First-principles data

DFT-HSE06 gives O vacancy in the vicinity of the a-In₃GaZn₂O₈/a-Al₂O₃ interface (z = 1.4 Å into a-In₃GaZn₂O₈ (z = 0 at interface 2), bonding neighbors: 1 Ga, 2 In, 1 Zn) (remark: one site in one model; a metastable level; the glass itself may hold the carrier; not converged with the cell's size; this method missed its lab check; includes rebonding) a vertical transition level relative to the a-In₃GaZn₂O₈ valence band maximum, q = +1 → 0 of 2.75 eV, a reorganisation energy released in charge state 0 after vertical charge transition from +1 of 0.93 eV, a vertical transition level relative to the a-In₃GaZn₂O₈ valence band maximum, q = 0 → +1 of 0.53 eV, a reorganisation energy released in charge state +1 after vertical charge transition from 0 of 1.29 eV and an offset ΔQ of the potential energy minima in the configuration coordinate diagram, +1/0 of 12.1 amu^½ Å.